r2SCAN on HSE06 geometries gives B on Al's site next to O on N's site in wurtzite AlN (P63mc) (charge 0, spin 1/2, about Cs symmetry, nucleus: Al with 4 N at 1.87 to 1.90 Å, 4.82 Å from the atom with the most spin, mean of 2 alike) (remark: the isotropic part lacks core polarization) an isotropic ²⁷Al hyperfine coupling a of 16.9 MHz and an axial ²⁷Al hyperfine coupling b (A∥ = a + 2b) of 0.87 MHz.

HSE06 predicts that O(C)–Vac(Si) in zinc-blende silicon carbide (energetically preferred configuration in each charge state) (remark: not checked against measurements) has a change in formation energy at a hydrostatic volume change of -1.5% (charge +1, Fermi level at the valence band top) of 2 meV, a change in formation energy at a hydrostatic volume change of +1.5% (charge +1, Fermi level at the valence band top) of -15 meV, a change in formation energy at -2% biaxial strain in the (001) plane in the most favourable orientation (charge +1, Fermi level at the valence band top) of 5 meV, a change in formation energy at +2% biaxial strain in the (001) plane in the most favourable orientation (charge +1, Fermi level at the valence band top) of 49 meV, a change in formation energy at -1% strain under uniaxial stress along [110] in the most favourable orientation (charge +1, Fermi level at the valence band top) of 19 meV and a change in formation energy at +1% strain under uniaxial stress along [110] in the most favourable orientation (charge +1, Fermi level at the valence band top) of -3 meV.

PBEsol gives Be+Si co-substituted rocksalt AlN (cation-site fractions: 4.17% Be, 4.17% Si) (unstressed, disorder represented by a single Al44Be2Si2N48 quasirandom cell) (remark: not checked against measurements) a lattice constant a of 4.032 Å.

rev-vdW-DF2 predicts that a HfS2/CuBiP2S6 heterostructure (monolayer on polar monolayer) ((√3×√3)R30° on (1×1), polar layer strained to fit, with HfS2 on its Cu-free face and its dipole pointing away from that face) (remark: not checked against measurements) has a valence band offset (HfS2's edge minus the polar layer's) of -0.126 eV, a valence band edge of HfS2 relative to the vacuum below the polar layer of -6.196 eV, a conduction band offset (HfS2's edge minus the polar layer's) of -0.980 eV and a conduction band edge of HfS2 relative to the vacuum below the polar layer of -5.000 eV.

LAK on r2SCAN geometries gives a Ga atom (bonded to 5 O at 1.88 to 2.25 Å) in amorphous Ga2O3 (defect-free, quenched sample 8) (remark: such values missed their lab check; a learned potential made the glass) a quadrupole coupling C_Q of ⁷¹Ga of 22.6 MHz.

collision-limit rate theory on PW6B95-D3(BJ)//ωB97X-D3(BJ) predicts that the vapor-phase conversion of AlH(CH3)Cl and BH3 into AlH2Cl and BH2CH3 by exchange of ligands (remark: not checked against measurements; no saddle was found, and the real rate may be far lower; the pair may be trapped as a complex) has a log10 of an upper bound on the rate constant in cm³ molecule⁻¹ s⁻¹ (100 °C, high-pressure limit) of -9.2, a log10 of an upper bound on the rate constant in cm³ molecule⁻¹ s⁻¹ (200 °C, high-pressure limit) of -9.2, a log10 of an upper bound on the rate constant in cm³ molecule⁻¹ s⁻¹ (300 °C, high-pressure limit) of -9.1 and a log10 of an upper bound on the rate constant in cm³ molecule⁻¹ s⁻¹ (400 °C, high-pressure limit) of -9.1.

binary-encounter-Bethe (BEB) theory on G0W0 levels//ωB97X-D3(BJ) predicts that gaseous W(CO)5(thf) (name: pentacarbonyl(tetrahydrofuran)tungsten) (remark: not checked against measurements) has a total electron-impact ionization cross section at 8 eV of 0.396 Å², a total electron-impact ionization cross section at 10 eV of 1.73 Å², a total electron-impact ionization cross section at 12 eV of 2.95 Å², a total electron-impact ionization cross section at 15 eV of 5.20 Å², a total electron-impact ionization cross section at 20 eV of 11.8 Å² and a total electron-impact ionization cross section at 30 eV of 22.3 Å².

HSE06 on r2SCAN geometries gives an H atom (of a hydroxyl; nearest O at 0.970 and 2.13 Å; its O has In at 2.16 Å (which has 6 O), In at 2.22 Å (5 O), In at 2.46 Å (6 O)) at interstitial H (charge +1; as a hydroxyl; nearest metals In at 2.5 Å, In at 2.6 Å, In at 2.6 Å, In at 2.8 Å and In at 3.1 Å) in amorphous In-Ga-Zn-O (In:Ga:Zn = 10:1:1) (remark: such values missed their lab check, which had only other elements; a learned potential made the glass; includes a lasting rearrangement of the glass) a quadrupole coupling C_Q of ²H of 0.286 MHz and a field-gradient asymmetry η of 0.04.

PBEsol ΔSCF on r2SCAN+rVV10 geometries gives an As atom (bonded to 2 H and C, and to Cu of the surface) of intact adsorbed AsH2(tBu) on adsorbate-free Cu(111) (adsorbed at an areal density of 1.14/nm²) (remark: its lab check passed, but had no case like this; its calibration, in a metal, may not carry over) a core-level As 3d5/2 binding energy (from the Fermi level, calibrated to one measured line) of 42.34 eV.

HSE06 gives Al on Zn's site in ZnTe (F-43m) (in its lowest form at each charge) (remark: not checked against measurements) a change in formation energy at a hydrostatic volume change of -1.5% (charge +1, Fermi level at the valence band top) of 28 meV, a change in formation energy at a hydrostatic volume change of +1.5% (charge +1, Fermi level at the valence band top) of -26 meV, a change in formation energy at -2% biaxial strain in the (001) plane (charge +1, Fermi level at the valence band top) of 94 meV, a change in formation energy at +2% biaxial strain in the (001) plane (charge +1, Fermi level at the valence band top) of 65 meV, a change in formation energy at -1% strain under uniaxial stress along [110] (charge +1, Fermi level at the valence band top) of 56 meV and a change in formation energy at +1% strain under uniaxial stress along [110] (charge +1, Fermi level at the valence band top) of 17 meV.

rev-vdW-DF2 gives CH3CH2O(a) → CH3CHO(a) + H(a) on the Pt(111) facet (remark: this method missed its lab check) an activation barrier from the adsorbed reactant of 0.18 eV.

r2SCAN+rVV10//rev-vdW-DF2 gives the reaction Ir(cod)(Cp)* → Ir(cyclo[CCH2CH2CHCHCH2CH2CH])(Cp)* + H* on Ir(211) precovered with 7.7 O per nm² (1.82 nm² cell, cod: 1,5-cyclooctadiene) (remark: the same calculation in rev-vdW-DF2 missed its lab check on clean surfaces' barriers; the barrier may be too high, as the path starts above the reactants' lowest state; the barrier may be too low, as DFT didn't follow the whole path; DFT didn't follow the whole path) an activation barrier from the adsorbed reactant of 1.33 eV.

ωB97M-V/SMD//B3LYP-D4 gives the intermediate in the aqueous cleavage of the Ge-Si bond of Ge(SiH3)2(OH)-SiH3 (a cluster model of SiGe) by HF2⁻ with NH4⁺ (3 further explicit waters, etchant at 1 mol/L, its parts already together, direct path with no adduct; at this point: with the bond broken and a new group on the center) an intrinsic atomic orbital charge on the central Ge of 0.88 e, an intrinsic atomic orbital charge on the leaving Si of -0.27 e and a Ge-F Wiberg bond order (new bond) of 0.54.

r2SCAN predicts that a Zn atom (bonded to 4 O; 2.90 Å from the defect) (the higher in coupling of 2 such) at interstitial H (charge -1; as H on metal; nearest metals Zn at 1.7 Å, Zn at 1.8 Å, Zn at 2.9 Å, Zn at 2.9 Å and In at 3.1 Å) in amorphous In-Ga-Zn-O (In:Ga:Zn = 5:1:6) (remark: such values missed their lab check; a learned potential made the glass; usually not the lowest form at this charge) has a quadrupole coupling C_Q of ⁶⁷Zn of 20.7 MHz and a field-gradient asymmetry η of 0.57.

rev-vdW-DF2//r2SCAN+rVV10 predicts that the reaction P2(g) → P2* (adsorption of a growth species) on clean InAs(110) (1.57 nm² cell) (remark: not checked against measurements) has an adsorption energy (negative if bound) of -0.81 eV.

r2SCAN predicts that a free-standing 1.12 nm thick (110) film of tungsten (Im-3m) (5 atomic planes, ordered array of 7 N adatoms per nm² on the upper surface, at 300 K, current flow in the [001] direction) (remark: not checked against measurements) has a ballistic conductance per width (Fermi level shifted by -0.2 eV) of 12.1 G₀/nm, a ballistic conductance per width (Fermi level shifted by -0.1 eV) of 12.3 G₀/nm, a ballistic conductance per width (Fermi level shifted by +0.1 eV) of 10.9 G₀/nm and a ballistic conductance per width (Fermi level shifted by +0.2 eV) of 10.5 G₀/nm.